crystal	system	method	remark	Ea,des of the gaseous product at 400 °C (Arrhenius) [eV]	common logarithm of k_des in s⁻¹ for the volatile product at 400 °C
a-SiO2 with an OH site density of 4.1 sites/nm²	reaction [C2H3O2]* + MoCl5 → Cl* + [C2H3O2]MoCl4 at a full inhibitor layer of acetic acid (bound by AcOH + OH* → C2H3O2* + H2O; 3.4 per nm²), 1.45 nm² cell, gas at 10 Pa	transition-state theory on optB88-vdW//r2SCAN+rVV10	not checked against measurements; one patch of a glass that a learned potential made; the slab has a lower form; with estimated vibrations	1.06	10.5